First-principles data

crystal  space group  case  theory  remark  result
MoTeSe  R3m  -  r2SCAN+rVV10  -  exfoliation energy 24.4 meV/Å²; exfoliation energy 83 meV/atom; layer step in vacuum level 0.79 eV; layer thickness between outermost nuclei 3.45 Å; layer strain when freed 0.0 %
orthorhombic Bi<sub>2</sub>GeO<sub>5</sub>  Cmc2<sub>1</sub>, orthorhombic  antisite Ge on the Bi sublattice  DD-RSH-CAM  -  transition level above valence band (+3/+1) 1.39 eV; transition level below conduction band (+3/+1) 3.49 eV; transition level above valence band (+1/-1) 3.13 eV; transition level below conduction band (+1/-1) 1.75 eV
tetragonal UPtGa<sub>5</sub> (001)  P4/mmm, tetragonal  outermost layer half a layer of Pt, subsurface 2 Ga  DFT-r2SCAN  -  work function 4.34 eV
ZnGa3ON3  P1  Mg on Ga's site, site 1a at 0.15 0.32 0.76  r2SCAN with HSE06 band edges  further charges may be stable  unpaired electrons (charge 0) 1; unpaired electrons (charge -1) 0.00
α-Zn2V2O7  C2/c  (11-1) surface, ending in O over O and ZnO  DFT-r2SCAN  -  surface energy 0.58 J/m2
tetragonal AgCu<sub>2</sub>TaSe<sub>4</sub>  P-42m, tetragonal  Sr dopant on an Ag site, in the growth that favours it most  r2SCAN+rVV10 with HSE06 band edges  -  formation energy with Fermi level at valence band top (charge +1) 1.04 eV; formation energy with Fermi level at valence band top (charge 0) 2.86 eV; formation energy with Fermi level at valence band top (charge -1) 5.56 eV
Nb<sub>5</sub>SeSb<sub>3</sub>  I4/m, tetragonal  randomly mixed alloy  DFT-r2SCAN  -  mean nearest neighbour distances (Nb–Se) 2.71 Å; mean nearest neighbour distances (Nb–Sb) 2.85 Å
Sr3AlO4F  I4/mcm  (112) surface, ending in half a plane of Sr4O2 over 2 O, from the bulk band edges  DFT-r2SCAN  -  ionization energy 2.98 eV
orthorhombic Bi<sub>2</sub>TeO<sub>6</sub> (110)  Cmce, orthorhombic  outermost layer O, subsurface Bi  DFT-r2SCAN  -  filled surface states above valence top 0.15 eV; tensile surface stress averaged over directions -2.3 N/m
triclinic CaSn<sub>2</sub>O<sub>5</sub> (110)  P-1, triclinic  outermost layer O, subsurface 2 O  DFT-r2SCAN  -  surface energy 0.96 J/m2
rhombohedral MgNiO<sub>3</sub> (10-14)  R-3, rhombohedral  outermost layer O, subsurface 2 O, from the bulk band edges  r2SCAN+U  -  electron affinity 5.70 eV
monoclinic Cu<sub>2</sub>HgSiTe<sub>3</sub>S  Cm, monoclinic  interstitial H, in the growth that favours it most  r2SCAN+rVV10 with HSE06 band edges  -  formation energy with Fermi level in mid gap 1.56 eV
4H-silicon carbide  P6<sub>3</sub>mc, hexagonal  complex of a Be dopant on a Si site and a Sc dopant on a Si site  DFT-r2SCAN  Be_Si–Sc_Si can rearrange into a lower defect  lowest energy found relative to the nearest pair (charge -3, 4.36 Å apart) -0.25 eV
orthorhombic Er<sub>2</sub>ReB<sub>6</sub> (041)  Pbam, orthorhombic  outermost layer B, subsurface 2 B  DFT-r2SCAN  -  surface energy 2.43 J/m2
sphalerite zinc telluride  -  Te vacancy, in the growth that favours it most  r2SCAN+rVV10 with HSE06 band edges  -  formation energy with Fermi level at valence band top (charge +2) 0.77 eV; formation energy with Fermi level at valence band top (charge +1) 2.09 eV; formation energy with Fermi level at valence band top (charge 0) 2.47 eV
L12 Pt<sub>3</sub>Ag  -  tin dissolved at low concentration  DFT-r2SCAN  it replaces Ag; with a chemical potential of -0.16 eV for the replaced atom  heat of solution from its element -1.54 eV
cubic In<sub>7</sub>GeIrO<sub>8</sub>  F-43m, cubic  Cl dopant on an O site, site 16e at 0.88 0.88 0.88  r2SCAN with HSE06 band edges  -  transition level above valence band (+1/0) 1.38 eV; transition level below conduction band (+1/0) 0.01 eV
triclinic Bi<sub>4</sub>O<sub>7</sub> (110)  P-1, triclinic  outermost layer Bi, subsurface O, from the bulk band edges  DFT-HSE06  -  ionization energy 5.35 eV
orthorhombic Ba<sub>4</sub>P<sub>3</sub>  Pbam, orthorhombic  neutral Ba vacancy, site 4g at 0.23 0.58 0, Ba-rich  r2SCAN+rVV10  -  unrelaxed formation energy 4.60 eV; change of net moment 0.0 μB
rhombohedral magnesium orthovanadate (Mg<sub>3</sub>V<sub>2</sub>O<sub>8</sub>)  R-3m, rhombohedral  Mg vacancy  r2SCAN with HSE06 band edges  further charges may be stable  unpaired electrons (charge +2) 0.00; unpaired electrons (charge 0) 0.00; unpaired electrons (charge -1) 1; unpaired electrons (charge -2) 0.00
rhombohedral NiCr<sub>3</sub>(SO<sub>4</sub>)<sub>6</sub> (0001)  R3, rhombohedral  outermost layer Cr, subsurface 3 O  DFT-r2SCAN  -  work function 7.36 eV
Bi<sub>2</sub>Te<sub>1.867</sub>Se<sub>1.133</sub>  R-3m, rhombohedral  randomly mixed alloy  r2SCAN+rVV10  -  mean nearest neighbour distances (Bi–Te) 3.13 Å; mean nearest neighbour distances (Bi–Se) 3.01 Å
monoclinic ordered Hf<sub>0.5</sub>Zr<sub>0.5</sub>O<sub>2</sub>  P2<sub>1</sub>, monoclinic  O vacancy, site 2a at 0.43 0.14 0.37  r2SCAN with HSE06 band edges  further charges may be stable  transition level above valence band (+2/+1) 3.52 eV; transition level below conduction band (+2/+1) 2.19 eV; transition level above valence band (+1/0) 4.04 eV; transition level below conduction band (+1/0) 1.66 eV; transition level above valence band (0/-1) 4.91 eV; transition level below conduction band (0/-1) 0.80 eV
SrCaMgSbAs  Cmc21  Sb vacancy  r2SCAN+rVV10 with HSE06 band edges  -  unpaired electrons (charge +2) 1; unpaired electrons (charge +1) 0.00; unpaired electrons (charge 0) 1